DFT results

With optB86b-vdW, we obtain for a neutral vacant bismuth site (Va(Bi)) in SrAgBiSe₃ in P2₁/m (relative to the pure elements, supercell of 24 atoms) (remark: doubtful: it includes the strain energy of another functional's geometry) a formation energy E_f of 3.4 eV.
With DFT (r2SCAN), we obtain for titanium on the vanadium site (Ti(V)) in tetragonal LaVO₄ (1 in every 6 substituted) a unit cell dimension a of 7.467 Å, a unit cell dimension c of 6.593 Å, an average of the 4 shortest interatomic distances from the doping site of 1.812 Å and a volume change per atom of 0.755 %.
With DFT (r2SCAN), we obtain for Sc3Pd2In3 in P-62m a DOS within ~0.2 eV of EF of 0.562 states/eV per atom.
Calculations on Ni substituting for Pd in Ca3Pd4Al4 in I-42m (1 in 12) with DFT (r2SCAN) yield a unit cell dimension a of 7.694 Å, a unit cell dimension c of 7.694 Å, an average of the 4 shortest interatomic distances from the doping site of 2.381 Å and a volume change per atom of -0.858 %.
Calculations on 1T-TiSe₂ in P3̄m1 with DFT (r2SCAN) yield a DOS within ~0.4 eV of EF of 0.299 states/eV per atom.
Calculations on a (001)-oriented KMnCl₃ surface in P2₁/m (8.0 Å thin film) with DFT-PBEsol (remark: not the ground state) yield a calculated band gap Eg of 1.7 eV.
With hybrid DFT (HSE06), we obtain for the (110) surface of AgCu3 in P4/mmm (3.8 Å film) a calculated band gap Eg of 0.0 eV.
With PET-OMat-S (machine-learned potential), we obtain for tin on the nickel site (Sn(Ni)) in D011 NiAl₃ (1 in every 8 substituted) a ΔE_sub of 3.7 eV.
Calculations on aluminum on the vanadium site (Al(V)) in A15 V₃Au (1 in every 24 substituted) with DFT (r2SCAN) yield a DOS within ~0.4 eV of EF of 1.227 states/eV per atom.
Calculations on RhPt₂CuNi₄ in I4/mmm with MACE-MPA-0 (machine-learned potential) yield a bulk modulus of 214 GPa.
With DFT (r2SCAN), we obtain for iron on the silicon site (Fe(Si)) in scheelite-type ZrSiO₄ (1 in every 8 substituted) a total spin magnetic moment of the cell of 4 μ_B and a maximum spin magnetic moment on a single atom of 3.068 μ_B.
With r²SCAN+rVV10, we obtain for NaH3Co2Mo2O10 in C2/m a maximum spin magnetic moment on a single atom of 2.652 μ_B.
Calculations on an ultrathin sheet of SbS₂ in C2/m (1-layer) with TM yield a valence band maximum below the vacuum level of 4.9 eV.
Calculations on Si substituting for Al in InGaAlSb3 in Amm2 (1 in 4) with DFT (r2SCAN) yield a ΔE_sub of 0.8 eV.
With HSEsol, we obtain for a (110)-oriented Pt₂AgB surface in P2₁/m (12.5 Å thin film) a calculated band gap Eg of 0.0 eV.
With hybrid DFT (HSE06), we obtain for a neutral vacant germanium site (Va(Ge)) (5-fold site) in La₃Pt₄Ge₄ in Immm (relative to the pure elements, supercell of 33 atoms) (remark: doubtful: it includes the strain energy of another functional's geometry) a formation energy E_f of 2.4 eV.